Simulation summary

crystal, symmetry, system, theory, remark, surface energy γ [J/m²]
La3Pd2CuIn3(10-10) surface, "P-62m, No. 189", film thickness 13.2 Å, DFT-r2SCAN, -, 1.14
Ti3Cu4Ge2(10-10) surface, "P-62m, No. 189", film thickness 10.6 Å, MACE-MPA-0 (machine-learned potential), -, 1.84
YRuZn2, I4/mmm, "(100) surface, 4.0 Å film", DFT-PBEsol, -, 1.22
SrAgTeF, P4/nmm, "(100) surface, 6.4 Å film", DFT-HSE06, -, 0.54
B5P2AsSb2(010) surface, "Imm2, No. 44", film thickness 6.8 Å, r2SCAN+SOC, doubtful: it includes the strain energy of another functional's geometry, 1.40
Mo3CoNi2Si3(010) surface, "Imm2, No. 44", film thickness 4.0 Å, DFT-PBEsol, -, 2.13
Co3PtNi2(11-20) surface, "P3m1, No. 156", film thickness 3.8 Å, DFT-HSE06, doubtful: it includes the strain energy of another functional's geometry, 1.67
RbKAuAs(110) surface, "Ama2, No. 40", film thickness 9.7 Å, DFT-HSE06, doubtful: it includes the strain energy of another functional's geometry, 0.50
Y3Cu4Si2(110) surface, "C2/m, No. 12", film thickness 7.6 Å, DFT (LDA), -, 1.82
CaPSe3, P21/c, "(110) surface, 9.0 Å film", vdW-DF2, doubtful: it includes the strain energy of another functional's geometry, 0.47
Si4CGe3(11-20) surface, "P3m1, No. 156", film thickness 9.2 Å, rev-vdW-DF2, doubtful: it includes the strain energy of another functional's geometry, 0.56
Ti2FeAl3(10-10) surface, "P63/mmc, No. 194", film thickness 8.7 Å, MACE-MPA-0 (machine-learned potential), -, 1.59